Simulation summary

1. Nb$_3$FeRu$_2$ intermetallic in Cmmm: DFT (r2SCAN) 4d-projected local density of states at the Fermi level per eV per niobium atom 0.60, 3d-projected local density of states at the Fermi level per eV per iron atom 0.29, 4d-projected local density of states at the Fermi level per eV per ruthenium atom 0.42
2. TiPd12Ag3 in P4/mmm: DFT (r2SCAN) 3d-projected local density of states at the Fermi level per eV per titanium atom 0.85, 4d-projected local density of states at the Fermi level per eV per palladium atom 1.05, 4d-projected local density of states at the Fermi level per eV per silver atom 0.10
3. Zr$_2$Pt$_4$Al$_3$ intermetallic in Cmce: DFT (r2SCAN) 4d-projected local density of states at the Fermi level per eV per zirconium atom 1.04, 5d-projected local density of states at the Fermi level per eV per platinum atom 0.26, 3p-projected local density of states at the Fermi level per eV per aluminum atom 0.30
4. Mg$_2$HfPd$_3$ intermetallic in P4/mmm: DFT (r2SCAN) 5d-projected local density of states at the Fermi level per eV per hafnium atom 0.83, 4d-projected local density of states at the Fermi level per eV per palladium atom 0.21
5. ScGa in Cmcm: DFT (r2SCAN) 3d-projected local density of states at the Fermi level per eV per scandium atom 0.96, 4s-projected local density of states at the Fermi level per eV per gallium atom 0.011, 4p-projected local density of states at the Fermi level per eV per gallium atom 0.27
6. Ba$_4$GeSeBr$_2$ in P2/m: r2SCAN+rVV10 5d-projected local density of states at the Fermi level per eV per barium atom 0.11, 4s-projected local density of states at the Fermi level per eV per germanium atom 0.00, 4p-projected local density of states at the Fermi level per eV per germanium atom 0.31, 4p-projected local density of states at the Fermi level per eV per selenium atom 0.001, 4p-projected local density of states at the Fermi level per eV per bromine atom 0.004
7. Zr2Fe2Ir2GaAl in P-4m2: DFT (r2SCAN) 4d-projected local density of states at the Fermi level per eV per zirconium atom 0.21, 3d-projected local density of states at the Fermi level per eV per iron atom 0.60, 5d-projected local density of states at the Fermi level per eV per iridium atom 0.27, 4s-projected local density of states at the Fermi level per eV per gallium atom 0.023, 4p-projected local density of states at the Fermi level per eV per gallium atom 0.18, 3p-projected local density of states at the Fermi level per eV per aluminum atom 0.23
8. KFeIrP2 in I-4m2: DFT (r2SCAN) 3d-projected local density of states at the Fermi level per eV per iron atom 0.11, 5d-projected local density of states at the Fermi level per eV per iridium atom 0.054, 3p-projected local density of states at the Fermi level per eV per phosphorus atom 0.026